DFT results

| Compound | System | Functional | Remark | Reacting H-C distance at the transition state [Å] | Reacting Y-O distance at the transition state [Å] | Reacting O-H distance at the transition state [Å] | Reacting Y-C distance at the transition state (shortest of 5) [Å] | Reacting Y-C distance at the transition state (longest of 5) [Å] |
|---|---|---|---|---|---|---|---|---|
| amorphous HfO₂ film surface with an areal OH density of 6.7/nm² | reaction O-H* + Y(MeCp)3 → O-Y(MeCp)2* + MeCpH (Y(MeCp)3 = tris(methylcyclopentadienyl)yttrium) at a full inhibitor layer of butanethiol (bound by BuSH + OH* → C4H9S* + H2O; 3.3 per nm²), surface cell area 1.19 nm² | r²SCAN+rVV10 | a spectator ligand has slipped on or left its metal; a surface atom is drawn up, over an unknown barrier; an unconfirmed saddle; one patch of a glass that a learned potential made | 1.27 | 2.41 | 1.34 | 2.85 | 3.06 |